We ran Stillinger-Weber (force field) on ordered Hg0.25Cd0.75S0.25Te0.75 in R3m, No. 160 and found that its cell volume per atom is 31.4 Å³ per atom. We ran PBEsol+SOC on ReTe2Cl12 in P-1, No. 2 (+2.4% strain applied along the [001] axis) and found that its magnetic moment is 0.20 μ_B/atom. We ran AM05 on LiNbO3-type magnesium metatitanate in R3c, No. 161 and found that its hole conductivity effective mass (directional harmonic mean) is 1.913 m0. When NbMo2Se2Te4 in P3m1 is calculated with r2SCAN, the density of electronic states g(E) within roughly 0.2 eV on either side of the Fermi level is 0.497 states/eV per atom. We ran LDA on ordered Y3Sc0.5In0.5N4 in P2/m, No. 10 and found that its hole conductivity effective mass (directional harmonic mean) is 0.425 m0. When IrSeBr in Pmmn, No. 59 (under 2 GPa pressure) is calculated with LDA, the cell volume per atom is 21.3 Å³ per atom. When C9H5N in P-1, No. 2 ((010)-plane biaxial strain: +3%) is calculated with r²SCAN+D3(BJ) (remark: doubtful: the cell may not be fully relaxed), the average electron effective mass is 2.10 m0. We ran PET-OMat-S (machine-learned potential) on Y3Ru2Au in P4/mmm, No. 123 and found that its cell volume per atom is 20.9 Å³ per atom. When Ga5In3N5As3 in Pm, No. 6 is calculated with PBEsol, the mean first-shell distance ⟨R⟩ for the In site is 2.262 angstrom. When Zn2CdTe3 in Cmc21, No. 36 is calculated with SevenNet-0+D3(BJ) (machine-learned potential), the lowest zone-centre optic mode frequency (negative when imaginary) is 33.23 cm⁻¹. When vacancy-ordered double perovskite rubidium hexachlorostannate in Fm-3m, No. 225 is calculated with r2SCAN, the compression modulus is 15 GPa. When MgZnLa2Ge2 in Immm (on the lattice of MgZnLa2Sn2) is calculated with PBEsol, the density of electronic states g(E) within roughly 0.2 eV on either side of the Fermi level is 0.509 states/eV per atom, the G_VRH is 29.97 GPa, the Young's modulus E in the Hill approximation is 70.10 GPa, the Poisson's ratio (Voigt–Reuss–Hill average) is 0.170, the vL (polycrystal) is 3.754 km/s and the transverse sound velocity vt of the polycrystalline aggregate is 2.368 km/s. We ran PBEsol on WGa12 in Im-3, No. 204 and found that its ρ is 7.885 g cm⁻³, its average nearest-neighbor distance is 2.744 angstrom, its a is 7.547 angstrom and its avg. NN distance at the Ga site (11 neighbors) is 2.820 angstrom. When InPbSb in P63mc, No. 186 ((0001)-plane biaxial strain: -3%) is calculated with TM, the density of electronic states g(E) within roughly 0.2 eV on either side of the Fermi level is 0.436 states/eV per atom, the strain energy Es is 10.53 meV per atom and the average of the two in-plane principal stresses (tension taken as positive) is -1.787 GPa. We ran MACE-MPA-0 (machine-learned potential) on ordered CoAsTe0.75Se0.25 in R3, No. 146 and found that its G_VRH is 71.37 GPa, its Young's modulus E in the Hill approximation is 176.7 GPa, its elastic stiffness coefficient c11 is 201.0 GPa, its elastic stiffness coefficient c12 is 57.50 GPa, its elastic stiffness coefficient c13 is 73.80 GPa and its elastic stiffness coefficient c33 is 199.7 GPa. When Ni3CuO in Pm-3m, No. 221 is calculated with PET-OMat-S (machine-learned potential) (remark: without LO-TO splitting), the maximum zone-center phonon frequency (no LO-TO splitting) is 565 cm⁻¹. When epsilon-Ti2N in P42/mnm (-2.4% biaxial strain in the (100) plane) is calculated with HSE06, the computed E_gap is 0.00 eV. We ran HSE06 on ordered Mg0.2Hg0.8S0.4Se0.6 in R3m, No. 160 ((0001)-plane biaxial strain: -1.5%) and found that its computed direct gap Eg,dir is 0.339 eV. We ran PBEsol on Hf8V in I4/mmm, No. 139 (in the Nb8V lattice) and found that its density of electronic states g(E) within roughly 0.2 eV on either side of the Fermi level is 1.363 states/eV per atom. We ran PBEsol on MnZrO3 in R3c and found that its cell volume per atom is 11.9 Å³ per atom. We ran PBEsol on TaCoRh6 in P4/mmm, No. 123 and found that its ρ is 12.95 g cm⁻³, its average nearest-neighbor distance is 2.658 angstrom, its a is 5.387 angstrom, its c is 3.788 angstrom and its avg. NN distance at the Co site (12 neighbors) is 2.669 angstrom. We ran PBEsol on FeCu2Al4 in R-3m (R-3m order with 50% unlike pairs) and found that its cell volume per atom is 13.5 Å³ per atom. When CeRu2As2 in I4/mmm, No. 139 ((001)-plane biaxial strain: -1%) is calculated with r2SCAN, the density of electronic states g(E) within roughly 0.2 eV on either side of the Fermi level is 1.396 states/eV per atom, the spin polarisation in the vicinity of the Fermi level is 57.65 % and the largest atomic spin magnetic moment is 0.549 μ_B. We ran LDA on SbGaSeTe2 in R3m, No. 160 and found that its cell volume per atom is 26.8 Å³ per atom.